Calculated properties

When Zr3Rh3Zn2 (P63/mcm) is calculated with r²SCAN, the principal component of the electric field gradient at the zinc site is 0.56 ×10²¹ V/m², the Zn quadrupolar asymmetry parameter ηQ is 0.00, the Zn quadrupolar coupling constant CQ (absolute value) is 1.65 MHz and the highest Zn NQR frequency is 0.495 MHz.

When YbICl2 (C2/m) is calculated with r2SCAN+rVV10, the E_hull is 38 meV/atom, the cohesive energy of the solid is 3.65 eV atom⁻¹, the mass per unit volume is 4.67 g/cm³ and the energy of formation including the spin-orbit interaction is -2.090 eV atom⁻¹.

We ran r²SCAN on ZrTiSn (Pnma) and found that its computed band gap is 0.00 eV.

When KNaTe (Pnma) is calculated with r2SCAN+rVV10, the principal component of the electric field gradient at the potassium site is 0.90 ×10²¹ V/m², the K quadrupolar asymmetry parameter ηQ is 0.07, the K quadrupolar coupling constant CQ (absolute value) is 1.31 MHz, the highest K NQR frequency is 0.655 MHz, the principal component of the electric field gradient at the sodium site is 0.198 ×10²¹ V/m² and the Na quadrupolar asymmetry parameter ηQ is 0.13.